{"compound": "TbSCl", "space_group": "P4/nmm", "method": "PBEsol+U", "net spin moment [μB per atom]": 1.98}
{"compound": "Pd2Al", "space_group": "I4/mmm", "method": "LDA", "remark": "doubtful", "Fermi-surface average of v_F [10⁵ m/s]": 7.635}
{"compound": "W3TiCN3", "space_group": "Pmm2", "method": "r2SCAN-L", "density of states within about 0.2 eV of the Fermi energy [states/eV per atom]": 0.294}
{"compound": "SiC", "space_group": "P3m1", "method": "PET-OMAD-S (machine-learned potential)", "min. optical phonon freq. at Γ (imag. as negative) [cm-1]": 160.6}
{"compound": "Ga2Al2N3Sb", "space_group": "Cm", "method": "r²SCAN", "min. optical phonon freq. at Γ (imag. as negative) [cm-1]": 75.38}
{"compound": "NiO", "space_group": "R-3m", "system": "-2.25% uniaxial strain along [11-20]", "experiment": "unstrained NiO (rhombohedral, R-3m): ordered moment = 2 μB (for Ni, neutron diffraction)", "method": "DD-PBE0", "maximum spin magnetic moment on a single atom [Bohr magnetons]": 1.417}
{"compound": "GaAlSe5", "space_group": "I-4", "method": "SevenNet-0 (machine-learned potential)", "aggregate shear-wave velocity V_S [km s⁻¹]": 1.743, "Debye temperature from elastic constants [K]": 192.0}
{"compound": "Cd2Au2YMg", "space_group": "P-3m1", "system": "+0.5% biaxial strain in the (0001) plane", "method": "r²SCAN", "density of states within about 0.2 eV of the Fermi energy [states/eV per atom]": 0.447, "strain energy [meV/atom]": 0.609, "average in-plane stress (tensile positive) [GPa]": 0.979}
{"compound": "InHCl", "space_group": "Immm", "system": "on the lattice of InHBr", "method": "PBEsol", "calculated band gap [eV]": 1.93}
{"compound": "CSi9", "space_group": "I-4", "method": "PET-OMAD-S (machine-learned potential)", "elastic stiffness coefficient c44 [GPa]": 79.48, "polycrystalline Poisson's ratio ν (Hill average)": 0.242, "theoretical Vickers hardness (H_v, empirical model) [GPa]": 9.862, "longitudinal wave velocity of the polycrystalline aggregate [km s⁻¹]": 8.743, "aggregate shear-wave velocity V_S [km s⁻¹]": 5.102, "Debye temperature from elastic constants [K]": 648.6}
{"compound": "Bi2AgCuO4", "space_group": "C2/m", "method": "HSE06", "remark": "doubtful: two programs disagree under PBEsol", "mean Cu–neighbor distance (2 nearest neighbors) [Å]": 1.822}
{"compound": "Ca2Sr2BaO5", "space_group": "C2/m", "method": "r2SCAN+D3(BJ)-ATM", "calculated minimum direct band gap [eV]": 3.522}